Computed values

formula	system	method	remark	result
gas-phase reaction Al(N(CH3)2)2(iPr-amd) → Al(CH3CH(CH2)NC(CH3)NCH(CH3)CH3)(N(CH3)2) + HN(CH3)2	iPr-amd: N,N'-diisopropylacetamidinate	CCSD(T)//PBE0-D3(BJ)	not checked against measurements	heat of reaction, ΔH, at 298 K 212.9 kJ/mol
N dangling bond (backed by three Ga) with added H near the interface of SiO2 on GaN(1-100)	0.9 Å into the GaN from interface 2	HSE	one site in one model	net spin magnetic moment in charge state 0 0.00 μB
amorphous SiO2 with 4.1 OH per nm², carrying the product of O-H* + MoCp2H2 → O-MoH(C5H5)2* + H2	H2 adsorbed, 1.45 nm² cell, gas at 10 Pa	transition-state theory on HSE06-D3(BJ)//r2SCAN+rVV10	not checked against measurements; one patch of a glass that a learned potential made; the precursor's own reaction is doubtful; the slab has a lower form	log₁₀ of the equilibrium fractional surface coverage of the undissociated molecule at 250 °C, reactions excluded -7.2
pristine (100) surface of TiN	reaction RuCp2 → C10H9Ru* + H* (by C-H scission, on the surface's metal atoms; RuCp2 = bis(cyclopentadienyl)ruthenium) at a full inhibitor layer of bis(dimethylamino)dimethylsilane (bound by SiMe2(NMe2)2 → SiC4H12N* + C2H6N*; 1.1 per nm²), less one molecule per cell,, 1.78 nm² cell	rev-vdW-DF2//r2SCAN+rVV10	not checked against measurements; other bonds change too	reaction energy before product desorption, relative to the separated reactants 0.08 eV